tetragonal TaNbCo2SiGe (space group I-4, no. 82) by mBJ -> electron effective mass 0.24 m_e
monoclinic BaHfAs2O8 (space group C2/m, no. 12) by r2SCAN+D3(BJ)-ATM (remark: doubtful) -> electron effective mass 0.50 m_e
monoclinic InCdBiBr4Cl2 (space group C2, no. 5) by r2SCAN -> electron effective mass 0.92 m_e
BaSr4N2Se2 (space group C2/m) by HSE06 -> electron effective mass 0.28 m_e
monoclinic Bi2InTe4Cl (space group C2/m, no. 12) by r2SCAN -> electron effective mass 0.26 m_e
rhombohedral Ga3BP4 (space group R3m, no. 160) by LDA -> electron effective mass 0.25 m_e
InBiSb2O6 (space group Pc) by PBEsol+D3(BJ) -> electron effective mass 0.55 m_e
HfSi3C4 (space group R3m) by LDA -> electron effective mass 0.70 m_e
triclinic Al2Sn2Si2O11 (space group P-1, no. 2) by r2SCAN+D3(BJ) -> electron effective mass 0.51 m_e
tetragonal Sr3Sc2O5Te (space group P4/mmm, no. 123) by M11-L -> electron effective mass 0.54 m_e
monoclinic zirconium tin sulfide ZrSn2S6 (space group C2/m, no. 12) by r2SCAN+D3(BJ) -> electron effective mass 0.82 m_e
tetragonal rubidium copper selenide RbCuSe (space group I4/mmm, no. 139) by AK13 -> electron effective mass 1.52 m_e
CdHgZn6S8 (space group P3m1) by r2SCAN -> electron effective mass 0.22 m_e
tetragonal sodium cadmium tin telluride Na2CdSnTe4 (space group I-4, no. 82) by PBEsol -> electron effective mass 0.21 m_e
tetragonal B2NP (space group P-4m2, no. 115), +2.4% biaxial strain in the (001) plane by rev-vdW-DF2 -> electron effective mass 0.31 m_e
rhombohedral lithium beryllium phosphide LiBeP (space group R-3m, no. 166) by PBEsol -> electron effective mass 0.32 m_e